First-principles data

Task: estimate the r2SCAN ΔSCF on r2SCAN+rVV10 geometries result for a Cl atom (in Cl3OW; bonded to W) of reacted WOCl4 (split into Cl3OW (on Ir) and Cl (on Ir)) on bare (111)-oriented iridium surface (adsorption density 0.98 nm⁻²) (remark: its lab check passed, but had no case like this; other products may be lower; a charge-transfer final state, so the main line may lie higher).
Answer: Cl 2p3/2 BE (vs. EF, one-point calibration to experiment) 198.42 eV

Q: What does r2SCAN ΔSCF on r2SCAN+rVV10 geometries give for a Cl atom (in Cl4Mo; bonded to Mo, and to W of the surface; one of 2 alike) of the adsorbed product of the step MoCl5 → MoCl4* + Cl* on bare W(110) (coverage 0.88 per nm²) (remark: its lab check passed, but had no case like this; the product may have lower forms)?
A: The Cl 2p3/2 BE (vs. EF, one-point calibration to experiment) is 198.90 eV.

Task: estimate the RPBE ΔSCF on r2SCAN+rVV10 geometries result for a Cl atom (bonded to Hf) of intact adsorbed HfCl4 on Ru(0001), with a quarter layer of O in hcp hollows (2×2) (coverage 0.99 per nm²) (remark: its lab check passed, but had no case like this).
Answer: Cl 2p3/2 BE (vs. EF, one-point calibration to experiment) 198.73 eV

Task: estimate the PBEsol ΔSCF on r2SCAN+rVV10 geometries result for a Cl atom (bonded to Si of the surface) of reacted ZrCl4 (split into Cl3FZr (with F from the slab, on F) and Cl (on Si)) on F-terminated Si(100)-(2×1) (one F per dimer atom) (adsorption density 0.85 nm⁻²) (remark: its lab check passed, but had no case like this; other products may be lower).
Answer: BE(Cl 2p3/2) relative to E_vac of the surface prior to adsorption (single-line experimental calibration) 205.02 eV

Task: estimate the r2SCAN ΔSCF on r2SCAN+rVV10 geometries result for a Cl atom (in Cl2Si; bonded to Si; one of 2 alike) of reacted SiCl2 (inserted into a surface Ge-Si bond) on Si0.5Ge0.5(100)-(2×1), with one H on each dimer atom (coverage 0.82 per nm²) (remark: its lab check passed, but had no case like this; one random arrangement of the alloy; other products may be lower).
Answer: BE(Cl 2p3/2) relative to E_vac of the surface prior to adsorption (single-line experimental calibration) 204.10 eV

Task: estimate the RPBE ΔSCF on r2SCAN+rVV10 geometries result for a Cl atom (in Cl4Mo; bonded to Mo, and to 2 Rh of the surface; one of 2 alike) of the adsorbed product of the step MoCl5 → MoCl4* + Cl* on bare (111)-oriented rhodium surface (adsorption density 1.01 nm⁻²) (remark: its lab check passed, but had no case like this; the product may have lower forms).
Answer: Cl 2p3/2 BE (vs. EF, one-point calibration to experiment) 198.64 eV

Q: What does r2SCAN ΔSCF on r2SCAN+rVV10 geometries give for a Cl atom (bonded to Sn, and to Ru of the surface; Cl-Sn 2.73 Å, Cl-surface Ru 2.48 Å) of intact adsorbed SnCl4 on pristine RuAl (110) facet (adsorption density 1.00 nm⁻²) (remark: its lab check passed, but had no case like this; partly dissociated, with a bond stretched by over 18%; at best metastable, as a reacted form is lower)?
A: The Cl 2p3/2 BE (vs. EF, one-point calibration to experiment) is 197.91 eV.

Task: estimate the r2SCAN ΔSCF on r2SCAN+rVV10 geometries result for a Cl atom (bonded to Si; accepting an H bond from O) of intact adsorbed SiCl4 on hydroxylated (-111) surface of monoclinic HfO2 with 2.3 terminal and 2.3 bridging OH groups per nm² (adsorption density 0.76 nm⁻²) (remark: its lab check passed, but had no case like this; at best metastable, as a reacted form is lower).
Answer: BE(Cl 2p3/2) relative to E_vac of the surface prior to adsorption (single-line experimental calibration) 204.21 eV